Calculations on the In2B2As3Sb (0 1 0) surface (Cm, monoclinic) (thickness t = 3.7 Å) with HSEsol (remark: doubtful: this k-mesh is coarse for a metal) yield an electron affinity of 3.84 eV.
Calculations on Mg5YPt (Cmcm) with DFT-PBEsol yield a DOS within ~0.4 eV of E_F of 0.485 states/eV per atom.
With DFT (r2SCAN), we obtain for the tricopper silicide (1 1 1) surface (Pm-3m, cubic) (thickness t = 10.4 Å) (remark: doubtful) a DOS within ~0.2 eV of E_F of 0.352 states/eV per atom.
With DFT-PBEsol, we obtain for a neutral In-on-Hf antisite in Hf2In4Ga (P4/mbm) (28-atom cell, from the pure elements) an E_form of 1.55 eV.
Calculations on BaIrPtO6 (P312) with DFT (r2SCAN) yield a V/N of 15.4 Å^3/atom.
With DFT (r2SCAN), we obtain for Ta3NbO6 (P-1) a V/N of 13.7 Å^3/atom.
With DFT (r2SCAN), we obtain for an As dopant on a P site (As_{P}) (next to 2 Sc and 4 Zr) in ZrScP2 (P4/mmm, tetragonal) (substituted fraction x = 1/16) a DOS within ~0.4 eV of E_F of 0.317 states/eV per atom.
With DFT-PBEsol, we obtain for Bi2In3Ba2 (C2/m, monoclinic) a Debye temperature from elastic constants of 130.4 K.